Calculated properties

## interstitial H in amorphous InGaZnO4 (cooled at 3 K/ps), 168-atom sample no. 8
HSE06 (relaxed in HSE06) results
remark: a learned potential made the glass; the activation energy is too high, to judge by measurements
long-range migration barrier from the deepest site (charge +1): 1.26 eV

## gaseous MoCl3I, name: trichloroiodomolybdenum
ωB97M-V//ωB97X-D3(BJ) results
Mo 4d share of the extra electron's orbital in the relaxed anion: 61 %
Cl 3p share of the extra electron's orbital in the relaxed anion: 19 %
I 5p share of the extra electron's orbital in the relaxed anion: 16 %
root-mean-square radius of the extra electron's orbital in the relaxed anion: 1.9 Å

## bare In0.5Ga0.5As(110), recoil ejection of As from the surface, kick along the outward normal to the As atom, which has 2 As-In and 1 As-Ga bonds to the surface and is outermost, 1.46 nm² cell at 0 K
HSE06 on r2SCAN geometries results
remark: not checked against measurements
frozen-atom removal energy (to take neutral As far away with every atom frozen): 5.16 eV

## Pd2Si (P-62m), randomly placed Pd atoms on Si sites, 5.8 per 100 lattice sites, or 17% of the Si sites
r2SCAN on PBEsol geometries results
remark: many defects may have changed form on relaxing
density of states at the Fermi level: 0.36 states/(eV atom)

## CH3C(C)O* dissociation into CH3CO* and C* on Ir(111)
rev-vdW-DF2 results
remark: this method missed its lab check
activation barrier from the adsorbed reactant: 0.63 eV

## one Mo atom on free-standing monolayer 1T-HfSe2 with two Se vacancies, one in each face and as close as they can be
r2SCAN+rVV10 results
remark: this method missed its lab check; includes a lasting relaxation of the sheet; the empty opening is metastable
binding energy (at its deepest site, against the free atom, positive if bound): 3.63 eV
energy relative to bulk Mo (at its deepest site): 2.36 eV
energy relative to an adatom on the pristine sheet (at its deepest site): -0.90 eV

## Si(111), with one H on each top Si atom, etch step (*Si)3SiCl + Cl2(g) → (*Si)2SiCl2 + *SiCl (Cl2 breaking the Si-Si back bond), 1.15 nm² cell
RPBE//r2SCAN+rVV10 results
remark: not checked against measurements
adsorption energy before reaction (negative if bound): 0.16 eV

## amorphous indium gallium oxide with an atomic In:Ga ratio of 1:1, O atom (bonded to 2 In and 2 Ga; 3.54 Å from the defect) at an O vacancy (charge 0; the missing O was bonded to 3 In and 1 Ga; nearest metals Ga at 1.8 Å, In at 1.8 Å, In at 2.2 Å, In at 2.5 Å and Ga at 3.3 Å)
r2SCAN meta-GGA results
remark: not checked against measurements; a learned potential made the glass; with the core hole its sign may differ
initial-state O 1s binding-energy shift (relative to its element's mean in the defect-free film): 0.27 eV
initial-state O 1s binding-energy shift (relative to the same atom without the defect): 0.09 eV